{"compound": "MnKSb", "space_group": "P4/nmm", "method": "DFT (r2SCAN)", "enthalpy of formation [eV atom⁻¹]": -0.56}
{"compound": "Be₄P₂Te", "space_group": "I4̄m2", "method": "hybrid DFT (HSE06)", "magnetic moment [μB/atom]": 0.00}
{"compound": "V3Sn", "space_group": "Cmcm", "method": "DFT (r2SCAN)", "current spin polarization P (majority minus minority) [%]": -3, "minimum directional plasma frequency [eV]": 2.47, "ħω_p (largest principal component) [eV]": 3.15, "electron mean free path–resistivity product λρ_0 [10⁻¹⁶ Ω m²]": 16.5, "resistivity–mean free path product along the most favorable axis [10⁻¹⁶ Ω m²]": 13.8, "resistivity scaling figure of merit ρ_0 × λ (worst axis) [10⁻¹⁶ Ω m²]": 22.9}
{"compound": "TlGeI₂Cl", "space_group": "Cmc2₁", "method": "r²SCAN with spin-orbit coupling", "valley splitting at the valence band maximum (r2SCAN) [meV]": 38}
{"compound": "Cd₄AgKAs₂", "space_group": "R3̄m", "method": "DFT-PBE", "atomic volume [Å3/atom]": 27.3}
{"compound": "La2Ru2I", "space_group": "P63/mmc", "method": "DFT-PBEsol", "lowest optical phonon frequency at Γ [cm⁻¹]": 25, "ω_max(Γ) without LO-TO splitting [cm⁻¹]": 171}
{"compound": "Zr4RuP", "space_group": "P4/mcc", "method": "DFT (r2SCAN)", "magnetic moment [μB/atom]": 0.00}
{"compound": "AlRb₃Cl₆", "space_group": "Fm3̄m", "method": "DFT (LDA)", "attenuation length at a wavelength of 30.4 nm from time-dependent DFT [nm]": 90.5, "attenuation length at a wavelength of 58.4 nm from time-dependent DFT [nm]": 10.2, "TD-DFT reflectivity R at λ = 30.4 nm [%]": 0.45, "TD-DFT reflectivity R at λ = 58.4 nm [%]": 7.7, "optical penetration depth at 30.4 nm divided by that at 58.4 nm": 8.9}